O on P's site next to P on In's site in zinc-blende InP (space group F-43m) (charge +3, C3v symmetry, atom: the defect's P, with 1 O and 3 P as neighbours) was studied in r2SCAN meta-GGA, where its highest single-atom vibrational wavenumber with all other atoms frozen equals 671 cm^-1, its second-highest vibrational wavenumber from the single-atom partial Hessian (all other atoms frozen) equals 347 cm^-1 and its lowest principal Einstein frequency of the atom with the rest of the lattice held fixed equals 347 cm^-1. Within PBE0-D3(BJ)/SMD//B3LYP-D4, the Si–F bond-breaking reaction of Si(OH)3-F with H3PO4 in water (3 additional explicit water molecules, 1 M etchant, associative mechanism) (remark: this method missed its lab check) is found to have a relative Gibbs energy of the intermediate adduct (25 °C, separated reactants taken as zero) of 16.1 kJ/mol. The etch step (*Ge)(*Si)(*SiH)GeH + H(g) → (*Ge)(*Si)GeH2 + *SiH• (H• breaking the Ge-Si dimer bond, from the Ge side) on (2×1)-reconstructed Si0.5Ge0.5(100) surface with each dimer atom terminated by one hydrogen atom (at a site with one Ge that starts bonded to H at 1.54, Si at 2.40, Si at 2.46 and Ge at 2.44 Å, whose 2.46 Å bond breaks, 1.22 nm² cell) was studied in r2SCAN+rVV10 (remark: its k-points omit Γ, so the gap may be too wide; one random arrangement of the alloy), where its energy of the highest occupied state of the initial slab, referenced to vacuum equals -5.06 eV and its vacuum-referenced lowest unoccupied eigenvalue of the slab prior to the step equals -3.38 eV. An O atom (bonded to 3 In and 1 Ga; to 2 In and 1 Ga without the defect; 2.51 Å from the defect) at interstitial H (charge -1; as H on metal; nearest metals In at 1.8 Å, In at 2.3 Å, Ga at 2.5 Å, In at 3.2 Å and Ga at 3.5 Å) in non-crystalline In-Ga oxide of metal composition In:Ga = 2:1 was studied in r2SCAN meta-GGA (remark: such values missed their lab check; a learned potential made the glass; usually not the lowest form at this charge), where its ¹⁷O quadrupole coupling C_Q (eQV_zz/h) equals 4.93 MHz and its asymmetry ηQ of the quadrupole coupling tensor equals 0.53. The etch step (*Si)2(*SiH)Si• + NF3(g) → (*Si)2(*SiH)SiF + NF2(g) (the dangling bond taking F from NF3) on (100) silicon with a 2×1 dimer reconstruction and every dimer atom singly H-terminated (A_cell = 1.18 nm²) was studied in HSE06-D3(BJ)//r2SCAN+rVV10 (remark: its k-points omit Γ, so the gap may be too wide), where its E_LUMO − E_vac of the slab (after the step, any gaseous product desorbed) equals -3.61 eV. Within BEEF-vdW on rev-vdW-DF2 geometries, an ordered monolayer of the amine C10H6F17N (R-NH2 → RNH2*, R = 1H,1H,2H,2H-perfluorodecyl) on unpassivated (110) face of rutile-structured SnO2 (2.33 molecules/nm², 1 per cell) (remark: not checked against measurements; sensitive to the slab's thickness) is found to have a per-molecule reaction energy ΔEr (from the uncoated surface and gaseous reactant, ΔEr < 0 favorable) of -2.35 eV. An O atom (neighbours Ga at 1.91 Å (which has 4 O), Ga at 1.91 Å (4 O), In at 2.33 Å (5 O), In at 2.42 Å (6 O)) in amorphous InGaZnO4 of low density (5.24 g/cm³) (defect-free, quenched sample 5, 1 eV broadening, energy scale calibrated to ZnO's measured peak) was studied in r2SCAN with a full core hole (remark: not checked against measurements; a learned potential made the glass), where its σ_peak (O K-edge absorption, 1st of 2 peaks) equals 1.18 Mb and its absolute height of the 2nd of 2 peaks in the oxygen K-edge absorption spectrum equals 0.75 Mb. Within r2SCAN meta-GGA, N on O's site near the interface of amorphous Al2O3 on amorphous In3GaZn2O8 (6.9 Å into the amorphous In3GaZn2O8 from interface 1) (remark: one site in one model; a metastable level in HSE06; the glass itself may hold the carrier; includes a wider rearrangement of the stack; its depth differs with its charge; the same calculation in HSE06 missed its lab check) is found to have a defect level (+5/+4) above EV of a-In3GaZn2O8 of 0.74 eV and a defect level (+4/+3) above EV of a-In3GaZn2O8 of 0.52 eV. Within DFT (PBEsol), Ir(111)-supported Mn3 cluster (lowest-energy isomer identified, without surface reaction) (remark: the same calculation in r2SCAN+rVV10 missed its lab check) is found to have an energy gain per atom on clustering of isolated adatoms (positive if clustering is favourable) of 0.09 eV, an E_detach (one atom to an isolated adatom) of 0.26 eV and an Eb/n relative to isolated gas-phase atoms (positive = bound) of 4.29 eV. the product complex (PC) for the ligand exchange RuHCl(CO)3(g) + SiH4(g) → RuH2(CO)3(g) + SiH3Cl(g) (multiplicity = 1) was studied in PBE0-D3(BJ)//ωB97X-D3(BJ) (remark: not checked against measurements), where its relative enthalpy at 298 K (vs. separated reactants) equals -100.0 kJ/mol. A Si atom (in C3H9Si; bonded to 3 C, and to O of the surface) of reacted SiMe3Cl (split into C3H9Si (on O) and Cl (on La)) on bare hexagonal La2O3(0001) (coverage 0.83 per nm²) was studied in r2SCAN on r2SCAN+rVV10 geometries (remark: other products may be lower; a little less sure, as it converged slowly), where its final-state partial charge on Si from Bader analysis, including the charge of the core hole equals 2.23 e and its Bader electrons gained by the adsorbate upon core-hole creation (overestimates the charge transfer) equals 0.26. Ge on Si's site next to P on Si's site in β-Si3N4 (space group P63/m) (net spin 1 μB at charge 0 and 0 μB at charge -1, in a metastable form at charge 0) was studied in HISS (remark: one charge is never the lowest (negative U); it has rearranged away from the named sites; this method missed its lab check), where its ε(0/−1) − Ev equals 3.43 eV and its Ec − ε(0/−1) equals 3.20 eV. A Zn atom (bonded to 4 O; 2.49 Å from the defect) (the higher in coupling of 2 such) at interstitial H (charge +1; as a hydroxyl; nearest metals Zn at 2.4 Å, Zn at 2.5 Å, Zn at 2.5 Å, Ga at 3.0 Å and Zn at 3.0 Å) in non-crystalline Ga-Zn oxide of metal composition Ga:Zn = 1:1 was studied in LAK on r2SCAN geometries (remark: such values missed their lab check; a learned potential made the glass), where its C_Q(⁶⁷Zn) equals 11.5 MHz. The nitrogen-vacancy (NV) center in C (space group Fd-3m) (μ_tot(q = +1) = 0 μB, μ_tot(q = 0) = 1 μB) was studied in HSE06 + one-dimensional multiphonon theory (remark: may be a broken-symmetry spin state; other routes probably dominate; such values missed their lab check badly, and real capture can be far faster), where its direct NMP hole capture cross section, 300 K, charge state 0 equals 1.1e-20 cm², its direct NMP hole capture cross section, 150 K, charge state 0 equals 1.2e-20 cm², its direct NMP hole capture cross section, 450 K, charge state 0 equals 1.6e-20 cm², its hole capture coefficient Cp at room temperature by direct multiphonon capture, initial charge state 0 equals 1.6e-13 cm³/s and its apparent activation energy Eσ for hole capture at charge 0, from the cross-section near 300 K equals 0.01 eV. a parallel-plate capacitor of wurtzite-type Al0.67Sc0.33N(0001) with both Mo(110) plates grounded (8 cation planes thick, ordered alloy with zigzag chains of the rarer cation, bcc Mo strained to fit the film, abrupt single-domain model, with Al in place of the metal of the electrode's first plane at its top interface, polarized away from the top interface, at the interface that the polarization points away from) was studied in r2SCAN+rVV10 (remark: not checked against measurements; an electrode reconstructed), where its surface density of contacts between the film's N and the electrode's Al equals 10.9 per nm², its d_min(N_film–Al_electrode) equals 1.91 Å, its average N(film)–Al(electrode) contact distance equals 1.95 Å, its surface density of contacts between the film's Sc and the electrode's Al equals 12.1 per nm², its d_min(Sc_film–Al_electrode) equals 2.71 Å and its average Sc(film)–Al(electrode) contact distance equals 3.17 Å. Al(acac)(CH3)2(a) → Al(CH3)2(a) + acac(a) on molybdenum (111) (acac: acetylacetonate) was studied in harmonic transition-state theory on rev-vdW-DF2 (remark: this method missed its lab check on barriers), where its log10(kf/s⁻¹) at 200 °C equals 6.8, its log10(kf/s⁻¹) at 300 °C equals 7.9, its log10(kf/s⁻¹) at 400 °C equals 8.6 and its log10 of the reverse rate constant in s⁻¹ at 300 °C, per site at unit coverages equals 7.3. the surface reaction CH3CH2OH(ads) + F(ads) → CH3CH2O(ads) + HF(ads) on Rh(111) bearing 9.9 preadsorbed F per nm² (slab cell with a surface area of 1.01 nm²) was studied in rev-vdW-DF2 (remark: this method missed its lab check on clean surfaces' barriers; an adsorbed state may be short-lived), where its reverse activation barrier from the separately adsorbed products equals 1.11 eV. A C atom (in C5H5Co; bonded to H, 2 C and Co; one of 5 alike) of the adsorbed product of the step Co(C5H5)(CO)* → Co(C5H5)* + CO* (earlier: CoCp(CO)2 dissociates at its bond to CO) on adsorbate-free Cu(111) (θ = 1.14 nm⁻²) was studied in PBEsol ΔSCF on r2SCAN+rVV10 geometries (remark: not checked against measurements; may be in another magnetic state; the product may have lower forms), where its core-level C 1s binding-energy shift (relative to C bonded to H, 2 C and Co in gaseous CoCp(CO)2, after adding the adsorbate-free surface's work function) equals -2.08 eV. Within HSE06 hybrid DFT, a regular Si-O bond near the interface of SiO2 on GaN(1-100) (1.3 Å into the amorphous SiO2 from interface 1, total charge 0, reaction: among the atoms of Si-O + a free H atom, a step that forms O-H) (remark: one path at one site in one model; not checked against measurements) is found to have an initial-state energy relative to the neutral site and a free H atom of 0.15 eV. Within harmonic transition-state theory on optB88-vdW//rev-vdW-DF2, the reaction IrCl(CO)3* → IrCl(CO)2* + CO* on Si-terminated IrSi(011) (axes b < a < c) precovered with 7.6 Cl per nm² (slab cell with a surface area of 1.57 nm²) (remark: the same calculation in rev-vdW-DF2 missed its lab check on clean surfaces' barriers; a bond is so stretched that an adsorbate may be little more than its pieces; the layer rearranges into a higher form than its reference, and a lower one may exist; an adsorbed state may be short-lived; it may split as it lands; may be too fast, as any rise to the separated fragments isn't counted) is found to have a log10(kf/s⁻¹) at 200 °C of 6.9, a log10(kf/s⁻¹) at 300 °C of 7.8 and a log10(kf/s⁻¹) at 400 °C of 8.5. Within HSE06 on r2SCAN geometries, an O atom (bonded to 2 Ga and 1 Zn; to 2 Ga and 2 Zn without the defect; 3.05 Å from the defect) at an O vacancy (charge 0; the missing O was bonded to 2 Ga and 2 Zn; nearest metals Ga at 1.6 Å, Ga at 1.8 Å, Zn at 2.5 Å, Zn at 2.6 Å and Zn at 2.8 Å) in non-crystalline Ga-Zn oxide of metal composition Ga:Zn = 2:1 (remark: such values missed their lab check; a learned potential made the glass) is found to have a ¹⁷O quadrupole coupling C_Q (eQV_zz/h) of 2.68 MHz. Within rev-vdW-DF2, the reaction Si3H8* → SiH3SiH2* + SiH3* on Si-terminated tetragonal MoSi2(112) precovered with 1.8 C6H6 per nm² (slab cell with a surface area of 1.65 nm²) (remark: not checked against measurements; an adsorbed state may be short-lived) is found to have an energy change of the surface reaction, each species adsorbed on its own of -0.84 eV. The band of the rock of CH3 bonded to Ru (2 modes per cell) at the reacting site after the step Pt(MeCp)Me3 → Pt(MeCp)Me2* + Me* on Ru(0001), with a quarter layer of O in hcp hollows (2×2) (1.0 nm² per periodic cell) was studied in r2SCAN+rVV10 (remark: such values missed their lab check in r2SCAN+rVV10; the product may have lower forms), where its lowest harmonic frequency in the band equals 676 cm^-1 and its max. harmonic freq. in the band equals 690 cm^-1. Within DD-r2SCAN, a selenium monovacancy paired with lithium replacing zinc in zinc-blende ZnSe (space group F-43m) (energetically preferred configuration in each charge state) (remark: not checked against measurements) is found to have an Ω_rel for q = +1 with EF at the valence-band maximum of 17.5 Å³, a defect relaxation volume in charge state +1 at EF = E_CBM of 28.7 Å³, a linear strain dependence of the formation energy under in-plane biaxial tension on (001), defect charge +1, Fermi level pinned at the valence band edge of -60 meV/%, a lowest slope of formation energy vs. tensile strain among defect orientations, uniaxial stress along [110], charge +1, Fermi level at the valence band maximum of -39 meV/% and a max. dE_f/dε over orientations (uniaxial stress ∥ [110], tensile ε > 0, q = +1, EF = E_VBM) of -22 meV/%.